At the r²SCAN level, NaBa$_{4}$B$_{3}$N$_{6}$ (Im-3m) shows a distance to the next valence band of 0.00 eV.

At the r²SCAN level, Co$_{4}$Ni$_{4}$Pt (I4/mmm) shows an elastic constant (C11) of 391 GPa, an elastic constant (C12) of 100 GPa, an elastic constant (C13) of 186 GPa, an elastic constant (C33) of 307 GPa, an elastic constant (C44) of 147 GPa and an elastic constant (C66) of 57.6 GPa.